According to r2SCAN ΔSCF, an O atom (neighbours Ga at 1.85 Å (which has 4 O), Ga at 1.88 Å (4 O), Zn at 1.93 Å (4 O); 2.44 Å from the defect) at interstitial H (charge -1; as H on metal; nearest metals In at 1.8 Å, Ga at 1.8 Å, In at 3.1 Å, Ga at 3.1 Å and In at 3.4 Å) in amorphous In-Ga-Zn-O (In:Ga:Zn = 3:1:1) (remark: not checked against measurements; a learned potential made the glass; usually not the lowest form at this charge; without the cell's charged background, about 0.2 eV higher per unit of positive charge) has an O 1s core-level binding energy shift relative to the O average in the defect-free film of 0.08 eV.
According to PBEsol ΔSCF on HSE06 geometries, an O atom (bonded to 1 Ga at 1.88 Å, 1 Zn at 1.91 Å, 1 Cu at 2.09 Å and 1 In at 2.27 Å; bonded to the added Cu; 3.4 Å into the amorphous InGaZnO4 from the interface) at Cu on Ga's site with added H (charge 0; spin moment 1 μB; 1.6 Å into the amorphous InGaZnO4 from the interface) in a stack of amorphous Al2O3 on amorphous InGaZnO4 (remark: atoms' shifts narrowly missed their lab check; one small model of the interface; the mean of any spin-split line) has an O 1s core-level shift relative to the same atom in the defect-free structure of -0.53 eV.
According to PBEsol ΔSCF on r2SCAN+rVV10 geometries, a surface O atom (bonded to 3 La, and to Hf of the adsorbate; 0.9 Å below the adsorbate-free surface's top heavy atom) beside the adsorbed product of the step O-H* + HfCl4 → O-HfCl3* + HCl on hydroxylated hexagonal La2O3(0001) (10.0 OH/nm²) (surface coverage 0.83 nm⁻²) (remark: its lab check passed, but had no case like this; one of several forms of this termination; the surface is metastable, as it has a lower form; the substrate's O line converged slowly; the product may have lower forms; a little less sure, as it converged slowly) has an O 1s BE shift from the substrate signal of 0.92 eV.
At the PBEsol ΔSCF on HSE06 geometries level, an O atom (bonded to 1 Si at 1.63 Å and 2 Hf at 2.13 to 2.20 Å; 4.6 Å from the defect's centre; 1.0 Å into the amorphous HfO2 from the interface) at an O vacancy (charge -1; spin moment 1 μB; 3.1 Å into the amorphous SiO2 from the interface) in a stack of amorphous HfO2 on amorphous SiO2 (remark: atoms' shifts narrowly missed their lab check; one small model of the interface; the mean of any spin-split line) shows a ΔE_B(O 1s) referenced to the average line position inside the a-HfO2 layer without the defect of 0.55 eV.
According to r2SCAN ΔSCF, Si incorporated on the Ge sublattice (SiGe) in quartz-type GeO2 (charge 0, atom: O with 1 Si at 1.63 Å and 1 Ge at 1.74 Å, 1.6 Å from the defect) (remark: such values missed their lab check) has a change in oxygen 1s binding energy from its perfect-crystal value of 0.14 eV, an initial-state component of the oxygen 1s XPS chemical shift, referenced to the defect-free host of -0.25 eV and a core-hole screening component of the oxygen 1s XPS chemical shift vs. the defect-free crystal of 0.39 eV.
At the HSE06 ΔSCF on r2SCAN geometries level, Sb incorporated on the Ga sublattice (SbGa) in beta-Ga2O3 (C2/m) (charge 0, on the Ga site with 6 O at 1.94 to 2.07 Å, atom: O with 2 Ga at 1.82 Å and 1 Sb at 2.15 Å, 2.1 Å from the defect) (remark: such values missed their lab check) shows an O 1s binding energy shift with respect to the corresponding site in the pristine bulk of -0.59 eV and an O 1s core-level shift with respect to the site-averaged pristine bulk value of -0.46 eV.
According to r2SCAN ΔSCF, an O atom (bonded to 4 Hf at 2.04 to 2.83 Å; 2.6 Å from the defect's centre; 4.5 Å into the amorphous HfO2 from the electrode's outer plane) at an O vacancy (4.3 Å into the amorphous HfO2 from the electrode's outer plane) in a stack of TiN(001)/a-HfO2/TiN(001) stack (remark: atoms' shifts narrowly missed their lab check; one small model of the interface; the stack has a lower, rebuilt form) has an O 1s core-level shift relative to the same atom in the defect-free structure of 0.05 eV.
According to r2SCAN ΔSCF, an O atom (neighbours Ga at 1.88 Å (which has 4 O), Ga at 1.93 Å (5 O), Zn at 1.93 Å (4 O)) in amorphous In-Ga-Zn-O (In:Ga:Zn = 1:3:2) (quenched sample no. 1, free of defects) (remark: not checked against measurements; a learned potential made the glass) has an O 1s core-level binding energy shift relative to the O average in the defect-free film of 0.43 eV.
At the LAK ΔSCF on r2SCAN geometries level, an O atom (neighbours Ga at 1.91 Å (which has 5 O), In at 2.23 Å (6 O), In at 2.47 Å (6 O), In at 2.50 Å (6 O), In at 2.52 Å (5 O); 2.79 Å from the defect) at interstitial H (charge -1; as H on metal; nearest metals In at 1.8 Å, In at 2.2 Å, Ga at 2.3 Å, In at 2.6 Å and Ga at 3.5 Å) in amorphous indium gallium oxide with an atomic In:Ga ratio of 2:1 (remark: not checked against measurements; a learned potential made the glass; usually not the lowest form at this charge; without the cell's charged background, about 0.2 eV higher per unit of positive charge) shows an O 1s core-level binding energy shift relative to the O average in the defect-free film of -0.24 eV.
According to LAK ΔSCF on r2SCAN geometries, an O atom (of a hydroxyl; neighbours Ga at 1.92 Å (which has 5 O), In at 2.29 Å (6 O), In at 2.43 Å (5 O); H at 1.004 Å; 1.0 Å from the defect) at interstitial H (charge -1; as a hydroxyl; nearest metals Ga at 2.4 Å, Zn at 2.6 Å, Zn at 2.6 Å, In at 2.8 Å and Ga at 2.9 Å) in amorphous In-Ga-Zn-O (In:Ga:Zn = 2:2:1) (remark: a learned potential made the glass; it may ionize in a larger cell; metals trap two of the electrons, and in HSE06 such forms are almost never as stable as charge +1; without the cell's charged background, about 0.2 eV higher per unit of positive charge) has an O 1s core-level binding energy shift relative to the O average in the defect-free film of 1.42 eV.
At the LAK ΔSCF on r2SCAN geometries level, a random atom in amorphous In-Ga-Zn-O (In:Ga:Zn = 4:1:1) (free of defects) (remark: not checked against measurements; a learned potential made the glass) shows an average O 1s binding energy shift of the 3 O atoms coordinated by 3 In, with respect to the O average in the defect-free film of -0.26 eV, an O 1s XPS binding energy shift from the oxygen average of the defect-free film, mean of the 8 sites coordinated to 3 In and 1 Zn of -0.08 eV, an average O 1s binding energy shift of the 3 O atoms coordinated by 4 In, with respect to the O average in the defect-free film of -0.20 eV, an average Zn 2p binding energy shift of 8 sites with respect to the Zn average in the defect-free film of -0.03 eV, a ΔBE(Zn 2p) relative to the Zn mean in the defect-free film (min of 8 sites) of -0.35 eV and a Zn 2p core-level binding energy shift relative to the Zn average in the defect-free film (maximum over 8 sites) of 0.29 eV.
At the HSE06 ΔSCF on r2SCAN+rVV10 geometries level, an O atom (in OH; bonded to H, and to Ga and In of the surface) of reacted H2O (split into OH (on Ga and In) and H (on O)) on bare, unpassivated amorphous InGaZnO4 (surface coverage 0.86 nm⁻²) (remark: not checked against measurements; one small patch, and a learned potential made the glass; other products may be lower) shows a XPS chemical shift of O 1s vs. O bonded to 2 H in H2O(g) of -1.38 eV.
According to r2SCAN ΔSCF on HSE06 geometries, an O atom (bonded to 3 Si at 1.77 to 1.80 Å; 0.2 Å from the defect's centre; 3.6 Å into the amorphous Si4O5N2 from the interface) at an N vacancy (charge +1; 3.7 Å into the amorphous Si4O5N2 from the interface) in a stack of Si4O5N2/Si(001) (remark: atoms' shifts narrowly missed their lab check; one small model of the interface; atoms move off their sites) has an O 1s core-level shift relative to the same atom in the defect-free structure of 3.28 eV.
According to r2SCAN ΔSCF on r2SCAN+rVV10 geometries, an O atom (bonded to H and C, and to Al of the surface) of intact adsorbed EtOH on amorphous Al2O3 with 7.2 F per nm² (coverage 0.90 per nm²) (remark: not checked against measurements; one small patch, and a learned potential made the glass; the surface is metastable, as it has a lower form) has a core-level O 1s binding-energy shift (relative to O bonded to H and C in gaseous EtOH) of 2.31 eV, an initial-state part of the O 1s shift (relative to O bonded to H and C in gaseous EtOH) of 3.46 eV and a final-state (screening) part of the O 1s shift (relative to O bonded to H and C in gaseous EtOH) of -1.15 eV.
According to PBEsol ΔSCF on r2SCAN+rVV10 geometries, an O atom (in CHO2; bonded to C, and to Zr of the surface; one of 2 alike) of reacted HCOOH (split into CHO2 (on Zr) and H (on O)) on bare monoclinic ZrO2(-111) (coverage 0.75 per nm²) (remark: not checked against measurements; other products may be lower) has an O 1s CLS vs. C-bonded O in gas-phase HCOOH of -1.48 eV.
At the r2SCAN ΔSCF level, the O atom (of those within 4 Å) whose 1s level changes most at an O vacancy (charge 0) in amorphous indium zinc oxide with an atomic In:Zn ratio of 1:3 (remark: not checked against measurements; a learned potential made the glass; most sites may ionize in a larger cell; some sites aren't minima in HSE06; some sites include a lasting rearrangement of the glass) shows an average O 1s binding energy shift of the 3 O atoms coordinated by 4 Zn, with respect to the O average in the defect-free film of 0.02 eV.
At the r2SCAN ΔSCF level, a Mg–O defect pair (MgGa–ON) in GaN (charge 0, atom: O with 3 Ga at 1.99 to 2.00 Å and 1 Mg at 2.05 Å, part of the defect) (remark: such values missed their lab check) shows an O 1s core-level shift with respect to O_N in the +1 charge state of -0.57 eV, an initial-state term of ΔE_B(O 1s) (reference: O on the N site, defect charge +1) of -0.79 eV and an O 1s XPS shift due to final-state effects (referenced to oxygen substituting for nitrogen in the +1 charge state) of 0.22 eV.
According to PBEsol ΔSCF on HSE06 geometries, an O atom (bonded to 2 Al at 1.86 to 1.92 Å and 2 Zr at 2.16 to 2.25 Å; 0.2 Å into the amorphous ZrO2 from the interface) in a stack of a-ZrO2-coated a-Al2O3 (remark: atoms' shifts narrowly missed their lab check; one small model of the interface) has an O 1s CLS vs. mean BE inside a-ZrO2 of 1.30 eV, an initial-state component of the oxygen 1s chemical shift from the mean peak position inside the amorphous ZrO2 of 0.64 eV and a final-state part of the O 1s CLS (vs. a-ZrO2 interior mean) of 0.66 eV.
According to LAK ΔSCF on r2SCAN geometries, an O atom (neighbours Zn at 1.95 Å (which has 5 O), In at 2.05 Å (5 O), In at 2.05 Å (5 O); 2.61 Å from the defect) at an O vacancy holding one H (charge +1; as H on metal; the missing O was bonded to 3 In; nearest metals In at 2.0 Å, In at 2.3 Å, In at 2.5 Å, Zn at 3.6 Å and In at 3.7 Å) in amorphous In-Ga-Zn-O (In:Ga:Zn = 3:1:2) (remark: not checked against measurements; a learned potential made the glass; without the cell's charged background, about 0.2 eV higher per unit of positive charge) has an O 1s core-level binding energy shift relative to the O average in the defect-free film of -0.86 eV.
According to PBEsol ΔSCF on r2SCAN+rVV10 geometries, an O atom (bonded to 2 O) of intact adsorbed O3 on Ir(111)-(2×2) with 0.25 ML of O in fcc sites (surface coverage 0.98 nm⁻²) (remark: not checked against measurements; at best metastable, as a reacted form is lower) has a core-level O 1s binding-energy shift (relative to O bonded to 2 O in gaseous O3, after adding the adsorbate-free surface's work function) of -8.71 eV.
At the RPBE ΔSCF on r2SCAN+rVV10 geometries level, an O atom (in C8H10O2Ru; bonded to C, and to Ti of the surface; O-C 1.19 Å, O-surface Ti 2.24 Å) of the adsorbed product of the step Ru(dmbd)(CO)3 → Ru(dmbd)(CO)2* + CO* (dmbd = 2,3-dimethylbutadiene) on clean TiN(100) (surface coverage 0.86 nm⁻²) (remark: not checked against measurements; the product may have lower forms) shows a shift in oxygen 1s binding energy, after addition of the substrate's work function before adsorption, from that of oxygen bonded to carbon in Ru(dmbd)(CO)3 vapour of -3.53 eV.
At the LAK ΔSCF on r2SCAN geometries level, an O atom (neighbours Ga at 1.82 Å (which has 4 O), Ga at 1.90 Å (4 O), In at 2.25 Å (5 O), In at 2.56 Å (7 O); 2.57 Å from the defect) at an O vacancy (charge +2; the missing O was bonded to 2 In and 1 Ga; nearest metals Ga at 2.5 Å, In at 2.5 Å, In at 2.6 Å, Ga at 2.7 Å and In at 3.4 Å) in amorphous indium gallium oxide with an atomic In:Ga ratio of 1:1 (remark: not checked against measurements; a learned potential made the glass; without the cell's charged background, about 0.2 eV higher per unit of positive charge) shows an O 1s core-level binding energy shift relative to the O average in the defect-free film of 0.95 eV.
According to HSE06 ΔSCF, an O atom (bonded to 2 Si at 1.64 Å with an angle of 143°; 4.1 Å from the defect's centre; 0.1 Å into the Si from the interface) at a Si dangling bond (backed by three Si) (charge -1; 0.2 Å into the Si from the interface) in a stack of HfSiO4 on Si(001) (remark: atoms' shifts narrowly missed their lab check; one small model of the interface) has an O 1s core-level shift relative to the same atom in the defect-free structure of -0.37 eV.
At the HSE06 ΔSCF level, an O atom (bonded to 2 Si at 1.63 to 1.65 Å with an angle of 146°; 0.3 Å into the amorphous SiO2 from the interface) in a stack of amorphous SiO2 on rutile SnO2(101) (remark: atoms' shifts narrowly missed their lab check; one small model of the interface; includes this model's interface dipole) shows a core-level O 1s binding-energy shift (relative to the mean line inside the rutile SnO2) of 1.35 eV.